Computed values

We ran RPBE//rev-vdW-DF2 on atomic I on Rh (111) pre-dosed with Me-amd at 2.5 nm⁻² (1.57 nm² cell, Me-amd: N,N'-dimethylacetamidinate) (remark: the same calculation in rev-vdW-DF2 missed its lab check on clean surfaces) and found that its Ead (negative = bound) is -2.46 eV. We ran ωB97M-V//r2SCAN+rVV10 on Ru(EtCp)2 adsorbed on GaN(0001), with OH on three in four of the top Ga atoms and H2O on the rest (molecularly adsorbed at 0.95 per nm²) (remark: not checked against measurements; the slab has an unscreened polarization field; the surface is metastable, as it has a lower form) and found that its energy of adsorption, negative when adsorption is favorable is -0.89 eV. We ran rev-vdW-DF2 on MoF5 on Si-terminated tetragonal MoSi2(112) in the presence of preadsorbed fluorine (14.5 × 10¹⁴ atoms/cm²) (periodic surface cell of 1.24 square nanometres) (remark: this method missed its lab check on clean surfaces; the surface itself rearranges; the layer rearranges into a lower form than its reference; an adsorbed state may be short-lived; it may split as it lands; the layer has a lower arrangement that the search missed; may include a further rebuilding of the surface) and found that its Ead (negative = bound) is -0.72 eV. When SiH3CH3 on Mo3Si(110) with Si termination and an F precoverage of 17.7 per nm² (periodic surface cell of 1.35 square nanometres) is calculated with r2SCAN+rVV10//rev-vdW-DF2 (remark: the same calculation in rev-vdW-DF2 missed its lab check on clean surfaces; the surface itself rearranges), the Ead (negative = bound) is -0.25 eV. We ran r2SCAN+rVV10//rev-vdW-DF2 on AlCl3 adsorbed on the Al-terminated Ni2Al3(10-11) surface (remark: the same calculation in rev-vdW-DF2 missed its lab check) and found that its Ead (negative = bound) is -2.66 eV and its formation energy w.r.t. Al(s) + HCl(g) + H2(g) is -5.78 eV. When SiH3CH3 adsorbed on Si-terminated CoSi2(111) precovered with 4.0 (Cp) per nm² (1.49 nm² cell) is calculated with RPBE//rev-vdW-DF2 (remark: the same calculation in rev-vdW-DF2 missed its lab check on clean surfaces; the layer has a lower arrangement that the search missed), the Ead (negative = bound) is 0.23 eV. We ran rev-vdW-DF2//r2SCAN+rVV10 on AlMe2(OiPr) adsorbed on hydroxylated β-Ga2O3(010), with 5.8 terminal OH and 5.8 bridging OH per nm² (molecularly adsorbed at 0.73 per nm²) (remark: not checked against measurements; counts from the monomer, though the vapour can be largely dimers; a bond of the surface opens) and found that its energy of adsorption, negative when adsorption is favorable is -1.85 eV. When H2 on Al3Ta(110) with Al termination and an Cl precoverage of 8.6 per nm² (periodic surface cell of 1.4 square nanometres) is calculated with rev-vdW-DF2 (remark: this method missed its lab check on clean surfaces; the surface itself rearranges; the layer has a lower arrangement that the search missed; may include a further rebuilding of the surface), the Ead (negative = bound) is -0.07 eV and the shift in adsorption energy vs. the clean surface (positive if weaker) is -0.01 eV. We ran r2SCAN+rVV10//rev-vdW-DF2 on NiCl2 adsorbed on Ni/Si-terminated NiSi(111) precovered with 7.8 Ni per nm² (1.16 nm² cell) (remark: the same calculation in rev-vdW-DF2 missed its lab check on clean surfaces; it may split as it lands) and found that its Ead (negative = bound) is -4.39 eV. When the CH3CH2I adsorbate on the Ru(0001) slab with a pre-existing adlayer of 1.9 Cp rings/nm² (periodic surface cell of 1.59 square nanometres) is calculated with optB88-vdW//rev-vdW-DF2 (remark: the same calculation in rev-vdW-DF2 missed its lab check on clean surfaces), the Ead (negative = bound) is -1.26 eV. We ran optB88-vdW//rev-vdW-DF2 on HCHO adsorbed on Ir(100) (remark: the same calculation in rev-vdW-DF2 missed its lab check) and found that its Ead (negative = bound) is -1.37 eV and its formation energy relative to CH4(g), H2O(g) and H2(g) is 0.90 eV. We ran rev-vdW-DF2//r2SCAN+rVV10 on MgCp2 adsorbed on Si(111), with one Cl on each top Si atom (molecularly adsorbed at 0.87 per nm²) (remark: not checked against measurements) and found that its energy of adsorption, negative when adsorption is favorable is -0.37 eV. When trisilylamine adsorbed on hydroxylated hexagonal La2O3(0001), with 10.0 OH per nm² (molecularly adsorbed at 0.83 per nm²) is calculated with r2SCAN+rVV10 (remark: not checked against measurements; one of several forms of this termination; the surface is metastable, as it has a lower form; a bond of the surface opens), the energy of adsorption, negative when adsorption is favorable is -1.28 eV. We ran RPBE//rev-vdW-DF2 on SiCl4 on Si-terminated tetragonal WSi2(112) in the presence of preadsorbed oxygen (2.4 × 10¹⁴ atoms/cm²) (periodic surface cell of 1.24 square nanometres) (remark: the same calculation in rev-vdW-DF2 missed its lab check on clean surfaces; the layer rearranges into a lower form than its reference) and found that its Ead (negative = bound) is 0.25 eV and its shift in adsorption energy vs. the clean surface (positive if weaker) is 0.02 eV. We ran rev-vdW-DF2 on F atom adsorbed on the Al/Ru-terminated (110) surface of RuAl (remark: this method missed its lab check) and found that its Ead (negative = bound) is -4.77 eV and its formation energy w.r.t. HF(g) + H2(g) is -0.88 eV. When Si2H6 on Si-terminated C54 TiSi2(111) with 15.4 preadsorbed F atoms per nm² (periodic surface cell of 1.36 square nanometres) is calculated with optB88-vdW//rev-vdW-DF2 (remark: the same calculation in rev-vdW-DF2 missed its lab check on clean surfaces; the surface itself rearranges; the layer rearranges into a lower form than its reference; it may split as it lands; the layer has a lower arrangement that the search missed; may include a further rebuilding of the surface), the Ead (negative = bound) is -0.45 eV. When NH2 on GaAs(100)-(2×2) whose outermost layer consists of As-S pairs (molecularly adsorbed at 0.78 per nm²) is calculated with RPBE-D3//r2SCAN+rVV10 (remark: not checked against measurements; a bond of the surface opens), the energy of adsorption, negative when adsorption is favorable is -1.66 eV. When TiCpCl3 adsorbed on Al-terminated Al3Ti(110) precovered with 7.1 CH3 per nm² (1.4 nm² cell) is calculated with RPBE//rev-vdW-DF2 (remark: the same calculation in rev-vdW-DF2 missed its lab check on clean surfaces; an adsorbed state may be short-lived; the layer has a lower arrangement that the search missed; the layer is metastable), the Ead (negative = bound) is 0.15 eV. We ran ωB97M-V//r2SCAN+rVV10 on EtSH adsorbed on fluorinated wurtzite ZnO(0001), with 5.6 bridging F per nm² (molecularly adsorbed at 0.92 per nm²) (remark: not checked against measurements; the slab has an unscreened polarization field; a bond of the surface opens) and found that its energy of adsorption, negative when adsorption is favorable is -1.09 eV. We ran r2SCAN+rVV10//rev-vdW-DF2 on atomic Cl on Al-precovered (12.8 nm⁻²) Al/Ni-terminated NiAl(110) (periodic surface cell of 0.94 square nanometres) (remark: the same calculation in rev-vdW-DF2 missed its lab check on clean surfaces; the surface itself rearranges) and found that its Ead (negative = bound) is -3.83 eV and its shift in adsorption energy vs. the clean surface (positive if weaker) is -0.38 eV. When MoO2Br2 adsorbed on Mo(321) precovered with 10.8 O per nm² (1.11 nm² cell) is calculated with RPBE//rev-vdW-DF2 (remark: the same calculation in rev-vdW-DF2 missed its lab check on clean surfaces; the layer rearranges into a higher form than its reference, and a lower one may exist), the Ead (negative = bound) is -1.06 eV. We ran optB88-vdW//rev-vdW-DF2 on adsorbed AlH(CH3)2 on RhAl(110) (mixed Al/Rh termination, Cl precoverage 5.9 nm⁻²) (periodic surface cell of 1.01 square nanometres) (remark: the same calculation in rev-vdW-DF2 missed its lab check on clean surfaces; a bond is so stretched that an adsorbate may be little more than its pieces; the layer rearranges into a higher form than its reference, and a lower one may exist; it may split as it lands) and found that its Ead (negative = bound) is -2.10 eV and its shift in adsorption energy vs. the clean surface (positive if weaker) is 0.26 eV. When SiH2I2 adsorbed on Si-terminated PtSi(011) (axes b < a < c) with 6.3 I per nm² adsorbed beforehand (periodic surface cell of 1.58 square nanometres) is calculated with optB88-vdW//rev-vdW-DF2 (remark: the same calculation in rev-vdW-DF2 missed its lab check on clean surfaces; the surface itself rearranges), the Ead (negative = bound) is -0.52 eV. We ran optB88-vdW//rev-vdW-DF2 on Si2H6 adsorbate on RuSi(110) in the CsCl structure, terminated by both Ru and Si, carrying 13.4 preadsorbed O per nm² (periodic surface cell of 0.97 square nanometres) (remark: the same calculation in rev-vdW-DF2 missed its lab check on clean surfaces; the surface itself rearranges; it may split as it lands; the layer has a lower arrangement that the search missed; may include a further rebuilding of the surface) and found that its Ead (negative = bound) is -0.53 eV. We ran RPBE//rev-vdW-DF2 on H2 adsorbed on Si-terminated IrSi(011) (b < a < c) precovered with 7.6 Si nm⁻² (periodic surface cell of 1.57 square nanometres) (remark: the same calculation in rev-vdW-DF2 missed its lab check on clean surfaces) and found that its Ead (negative = bound) is 0.04 eV and its shift in adsorption energy vs. the clean surface (positive if weaker) is 0.02 eV. We ran optB88-vdW//rev-vdW-DF2 on adsorbed AlH(CH3)2 on Al3Sc(111) (mixed Al/Sc termination, N(CH3)2 precoverage 4.3 nm⁻²) (periodic surface cell of 1.16 square nanometres) (remark: the same calculation in rev-vdW-DF2 missed its lab check on clean surfaces) and found that its Ead (negative = bound) is -1.69 eV. We ran HSE06-D3//r2SCAN+rVV10 on Sn(NMe2)4 adsorbed on Ge(100)-(2×1), with one H on each dimer atom (molecularly adsorbed at 0.78 per nm²) (remark: not checked against measurements; at best metastable, as a reacted form is lower in r2SCAN+rVV10) and found that its energy of adsorption, negative when adsorption is favorable is -0.88 eV. We ran r2SCAN+rVV10 on GaMe3 adsorbed on a free monolayer of MoSe2 (molecularly adsorbed at 0.66 per nm²) (remark: not checked against measurements) and found that its energy of adsorption, negative when adsorption is favorable is -0.50 eV. We ran rev-vdW-DF2//r2SCAN+rVV10 on SiH(NMe2)3 adsorbed on bare MgO(100) (molecularly adsorbed at 0.71 per nm²) (remark: not checked against measurements) and found that its energy of adsorption, negative when adsorption is favorable is -0.60 eV. When NbCl5 adsorbed on Si-terminated NbSi2(10-12) precovered with 6.5 CH3 per nm² (1.53 nm² cell) is calculated with optB88-vdW//rev-vdW-DF2 (remark: the same calculation in rev-vdW-DF2 missed its lab check on clean surfaces; the surface itself rearranges; includes a transfer of charge that depends on the cell, and is probably overstated; may include a further rebuilding of the surface), the Ead (negative = bound) is -1.17 eV. We ran r2SCAN+rVV10 on SiH2(NEt2)2 adsorbed on fluorinated bixbyite In2O3(111), with 3.4 bridging F per nm² (molecularly adsorbed at 0.56 per nm²) (remark: not checked against measurements; at best metastable, as a reacted form is lower in r2SCAN+rVV10; a bond of the surface opens) and found that its energy of adsorption, negative when adsorption is favorable is -1.96 eV. When PH3 on clean tetragonal SrTiO3(001) with an outermost TiO2 layer (molecularly adsorbed at 0.83 per nm²) is calculated with ωB97M-V//r2SCAN+rVV10 (remark: not checked against measurements; the real surface's reconstruction is left out), the energy of adsorption, negative when adsorption is favorable is -0.68 eV.